crystal	theory	remark	intrinsic activation energy of the surface step, from the adsorbed reactant [eV]
decomposition of chemisorbed or physisorbed CHNH to surface-bound HCN and H on Al/Sc-terminated Al₃Sc(111)	optB88-vdW//rev-vdW-DF2	the same calculation in rev-vdW-DF2 missed its lab check	1.20
elementary step CH₂NH₂* + * → CH₂* + NH₂* on Mo(110)	r²SCAN+rVV10//rev-vdW-DF2	the same calculation in rev-vdW-DF2 missed its lab check	0.85
the reaction Mo(NH)(OH)Cl* → Mo(NH)(OH)* + Cl* on Mo/N-terminated β-Mo2N(001)	r²SCAN+rVV10//rev-vdW-DF2	the same calculation in rev-vdW-DF2 missed its lab check	0.11
reaction Ni(cyclo[C(CHCH3)CHCHCHCH])* → Ni* + cyclo[C(CHCH3)CHCHCHCH]* on Ni/Si-terminated NiSi(111)	rev-vdW-DF2	this method missed its lab check; the saddle has no imaginary mode on a rigid slab; the surface itself rearranges; the saddle is mainly another motion than the bond's breaking	1.00